LaMnSi (space group P4/nmm, no. 129)
functional: WC
net magnetic moment: 0.59 μB per atom
experiment: saturation moment per atom 0.08 μB (PbFCl type)

KBe4As3 (space group P4/mmm, no. 123)
functional: PET-MAD-S 1.6 (machine-learned potential)
formation energy: -0.36 eV per atom

In4N3Sb (space group Pm, no. 6)
functional: GFN1-xTB (tight binding)
remark: doubtful: it relaxed to a cell whose proportions differ from the given one's by over 8%; without LO-TO splitting
highest zone-center phonon frequency: 438 cm⁻¹

MgBiO3 (space group R-3, no. 148)
functional: WC
formation energy: -1.68 eV per atom

CsCl3 (space group R-3m, no. 166)
functional: HSE06
formation energy: -1.07 eV per atom

L10 MnPd (space group P4/mmm), -2.25% uniaxial strain along [110], other dimensions held
functional: PBEsol
net magnetic moment: 0.00 μB per atom

Cu3TaS3Te (space group R3m), +3.38% shear strain between [0001] and [1-100]
functional: HSE06
remark: without LO-TO splitting
highest zone-center phonon frequency: 427 cm⁻¹

LiHfPtTl (space group F-43m, no. 216)
functional: PBEsol
volume: 17.1 Å³ per atom

Heusler Co2MnGa (space group Fm-3m)
functional: HSE06
remark: doubtful
volume: 13.6 Å³ per atom

Cs2TiF4Cl2 (space group C2/m, no. 12), under 2 GPa
functional: HISS
lowest optical phonon at the zone centre (negative if imaginary): 37.62 cm⁻¹

Al2SSe2 (space group I41md, no. 109)
functional: PET-OMAD-S+D3(BJ) (machine-learned potential)
remark: without LO-TO splitting
highest zone-center phonon frequency: 499 cm⁻¹

tetragonal PbTiO3 (space group P4mm, no. 99), uniaxial strain ε = -2% along [100]
functional: DD-r2SCANH
calculated band gap: 3.43 eV